Computed values

At the rev-vdW-DF2 level, NiPdIn$_2$ [P4/mmm, #123] shows a volume of 16.6 Å^3/atom.
According to optPBE-vdW, NbW$_4$Ta$_2$ [R$\bar{3}$m, #166] has a volume of 17.0 Å^3/atom.
According to SCAN+rVV10, MgHg4SeTe4 [Imm2] has a volume of 32.4 Å^3/atom.
According to PET-MAD-S 1.6 (machine-learned potential), AlAg$_2$Cu$_2$ [I4/mmm, #139] has a volume of 14.4 Å^3/atom.